{"compound": "Y6SbP2S3", "space_group": "C2/m", "method": "MACE-MPA-0 (machine-learned potential)", "E_f [eV/atom]": -1.75}
{"compound": "BaCa2Au2", "space_group": "Cmc21", "system": "neutral Ca vacancy (4-fold site), 30-atom cell", "method": "HSE", "D(E) averaged from about 0.4 eV below to about 0.4 eV above E_F [states/eV per atom]": 0.599}
{"compound": "PtPd6Au2", "space_group": "C2/m", "system": "neutral V_Pd (next to 1 Au, 8 Pd and 3 Pt), simulation box of 36 atoms", "method": "GGA-PBEsol", "D(E) averaged from about 0.4 eV below to about 0.4 eV above E_F [states/eV per atom]": 1.395}
{"compound": "Ti2AgAl3", "space_group": "R-3m", "system": "Hg_Al, 1 in every 12 substituted", "method": "r²SCAN", "substitutional energy [eV]": 1.07}
{"compound": "TaTi3C4", "space_group": "Cmmm", "system": "Sc_Ti (site 1 of 2), 1 in every 12 substituted", "method": "HSE", "remark": "doubtful: it includes the strain energy of another functional's geometry", "substitutional energy [eV]": 0.85}
{"compound": "Ba5Co5O14", "space_group": "P-3m1", "method": "WC", "computed occupied-unoccupied gap [eV]": 0.000}
{"compound": "Hf4C2AsSe", "space_group": "P-6m2", "method": "HSE", "remark": "doubtful: it includes the strain energy of another functional's geometry", "E_f [eV/atom]": -1.21}
{"compound": "škáchaite (CaCoC2O6)", "system": "P_O, 1 in every 24 substituted", "method": "r²SCAN", "net magnetic moment of the simulation cell (spin only) [μ_B]": 11, "maximum spin magnetic moment on a single atom [μ_B]": 2.677}